First-principles data

r2SCAN+rVV10 shifted to the HSE06 gap gives KGaSb4 (space group Pnma, #62) a real part of the refractive index for E ∥ a at 589 nm of 4.24, a refractive index along the b axis at 589 nm of 4.95 and a real part of the refractive index for E ∥ c at 589 nm of 4.14.
r2SCAN+rVV10 shifted to the HSE06 gap gives KPdScCl6 (space group P312, #149) a real part of the refractive index at 589 nm with the electric field perpendicular to c of 1.89 and a real part of the refractive index for E ∥ c at 589 nm of 1.83.
r2SCAN shifted to the HSE06 gap predicts that CsRbPuO3 (space group C2/c) has a n(589 nm) for E ⊥ bc of 1.75, a refractive index along the b axis at 589 nm of 1.88 and a real part of the refractive index for E ∥ c at 589 nm of 1.95.
r2SCAN+rVV10 shifted to the HSE06 gap gives Li4ZnBr6 (space group Cc, #9) a principal refractive index at 589 nm (12° from a) of 1.77, a refractive index along the b axis at 589 nm of 1.78 and a refractive index at 29° from [001] at a wavelength of 589 nm of 1.79.